Calculated properties

La2Sn2SiO9 (No. 12) was studied in DFT-r2SCAN, where its volume equals 13 Å³/atom.

Within DFT-r2SCAN, Zn8Se7S (F-43m) is found to have a shear modulus of 31 GPa and a Young's modulus of 80 GPa.

The (10-11) surface of ZrBeSi (No. 194) was studied in DFT-r2SCAN, where its work function equals 3.7 eV.

Within HSE06, as a correction to r2SCAN, the (100) surface of Ca3Mo2O7 (Cmc21) is found to have an electron affinity by HSE06 of 1.30 eV and an ionisation energy by HSE06 of 2.85 eV.

zirconium phosphite (Zr(HPO3)2) (No. 164) was studied in r2SCAN+D4, where its density equals 3.02 g/cm³ and its energy above competing phases equals -18 meV/atom.

Within DFT-r2SCAN, Hf3Tc2In (P4/mmm) is found to have a formation energy of -0.5 eV/atom.

alpha-niobium dioxide (No. 88) was studied in r2SCANh, where its calculated band gap equals 1.4 eV. When NbO2 (I41/a) is measured, the band gap is 0.88 eV.

wurtz-stannite Ag2CdSiS4 was studied in r2SCANh, where its formation energy equals -0.6 eV/atom.

Within r2SCAN+U, the (100) surface of NiGeO2 (No. 14) is found to have an ionization potential of 5.9 eV.

Within DFT-r2SCAN, Pt2Ga3 (No. 164) is found to have an energy of the cheapest swap of two unlike atoms of 1.69 eV.

Within r2SCAN+rVV10, the (201) surface of CaBe2Ge2-type SrPd2Sb2 is found to have a work function of 3.8 eV.

Within DFT-HSE06, Rb6Si10O23 (Amm2) is found to have a calculated least direct gap of 6.37 eV.